formula & system & method & remark & log10 of the unblocked reaction probability per gas-surface encounter at 300 °C (no blocking by the layer) \\
\hline
reaction Ru(CH3)Cp(CO)2* → Ru(CH2)Cp(CO)2* + H* on Ru(0001) precovered with 7.5 CO per nm² & periodic surface cell of 1.59 square nanometres & harmonic transition-state theory on RPBE//rev-vdW-DF2 & may be too fast, as any rise to the separated fragments isn't counted & -23.3 \\
MoOF4* → MoF4* + O* on Mo(110) precovered with 10.7 CO/nm² & periodic surface cell of 1.12 square nanometres & harmonic transition-state theory on optB88-vdW//rev-vdW-DF2 & the same calculation in rev-vdW-DF2 missed its lab check on clean surfaces' barriers; the barrier may be far too high, as the path may not begin at the reactant's lowest pose; the saddle has no imaginary mode on a rigid slab; any barrier to entering the layer is left out; may be too fast, as any rise to the separated fragments isn't counted & -2.3 \\